According to r²SCAN, Cs4Na2PAs (P-6m2) has a hole mass (harmonic mean over directions) of 2.659 m_e.

At the LDA level, B4Se4Cl3F (Amm2) shows a hole mass (harmonic mean over directions) of 0.656 m_e and an energy of mixing from BSeF and BSeCl in the Amm2 structure of -2.162 meV/atom.

According to LDA, MgCa4O5 (I4/m) has a hole mass (harmonic mean over directions) of 0.821 m_e.

At the BLYP level, Ba3Ti2SnO9 (P-3m1) shows a hole mass (harmonic mean over directions) of 1.133 m_e.

According to HISS, Li2ZnSnSTe3 (Cm) (remark: doubtful) has a hole mass (harmonic mean over directions) of 0.607 m_e.

According to r²SCAN, Hf2Nb3V3S12 (P1) (remark: doubtful) has a hole mass (harmonic mean over directions) of 6.826 m_e.

According to mBJ, ScAuS2 (R3m) has a hole mass (harmonic mean over directions) of 0.607 m_e.

At the LDA level, CaYAuTe3 (Cmcm) shows a hole mass (harmonic mean over directions) of 0.249 m_e.